Computed values

With RPBE, we obtain for substitutional Zr on the Co site at the coincidence-site interface of Si-terminated CoSi₂(111) and Ta-terminated WC-structured TaN(0001) (one solute atom per 0.86 nm², matched at 7:12 surface cells, rotated by 10.9°, TaN strained by -2.2% and -2.2%) (remark: not checked against measurements; an idealized interface, with no sites tried inside the TaN) a segregation energy from its most stable form, off the lattice sites beside an empty Co site, in bulk CoSi2 (negative if bound) (most stable site) of -2.13 eV.
With PBEsol, we obtain for Ti substituting for Co at the coincidence interface of Si-terminated CoSi2(111) with β-Si3N4(0001) (one solute atom per 0.49 nm², matched at 4:1 surface cells, rotated by 0°, Si3N4 strained by -1.2% and -1.2%) (remark: not checked against measurements; an idealized interface, with no sites tried inside the Si3N4; depends on the coverage, as the cell is narrow) a segregation energy from its most stable form, off the lattice sites beside an empty Co site, in bulk CoSi2 (negative if bound) (most stable site) of -0.42 eV.
Calculations on substitutional Ta on Co sites at the Σ11 (113)[11̄0] symmetric tilt grain boundary of fluorite-type CoSi₂ (one solute atom per 0.94 nm²) with r²SCAN (remark: not checked against measurements) yield a segregation energy from its most stable form, off the lattice sites beside an empty Co site, in bulk CoSi2 (negative if bound) (most stable site) of -1.59 eV.